First-principles data

compound & symmetry & theory & result \\
\hline
Au$_{3}$Eu$_{7}$ & P6$_{3}$mc, #186 & r2SCAN meta-GGA & minimum europium–gold bond distance d$_{min}$ 3.07 Å \\
C$_{5}$H$_{12}$CuN$_{2}$O$_{4}$ & P$\bar{1}$, #2 & r2SCAN+rVV10 & minimum hydrogen–carbon bond distance d$_{min}$ 1.09 Å; minimum nitrogen–oxygen bond distance d$_{min}$ 1.23 Å; minimum carbon–oxygen bond distance d$_{min}$ 1.42 Å; minimum nitrogen–carbon bond distance d$_{min}$ 1.47 Å; minimum copper–oxygen bond distance d$_{min}$ 1.92 Å \\
C$_{16}$H$_{18}$Cl$_{2}$N$_{2}$OZn & P$\bar{1}$, #2 & r2SCAN+rVV10 & minimum hydrogen–carbon bond distance d$_{min}$ 1.08 Å; minimum nitrogen–carbon bond distance d$_{min}$ 1.28 Å; minimum carbon–oxygen bond distance d$_{min}$ 1.33 Å; smallest carbon–carbon separation d$_{min}$ 1.38 Å; minimum nitrogen–zinc bond distance d$_{min}$ 2.05 Å; minimum zinc–chlorine bond distance d$_{min}$ 2.19 Å \\
Ce$_{2}$SF$_{4}$ & R$\bar{3}$m, #166 & r2SCAN+U & minimum cerium–fluorine bond distance d$_{min}$ 2.39 Å; minimum cerium–sulfur bond distance d$_{min}$ 3.09 Å \\